Q: What does r²SCAN+rVV10 give for a surface Cu atom (bonded to 9 Cu, and to Zr of the adsorbate; 0.3 Å below the adsorbate-free surface's top heavy atom) beside intact adsorbed ZrCl4 on bare Cu(111) slab (surface coverage 1.14 nm⁻²)?
A: The smallest bonded Cu–Cu distance is 2.35 angstrom, the maximum Cu–Cu bond length is 2.55 angstrom and the Cu–Zr bond length to the adsorbate is 2.43 angstrom.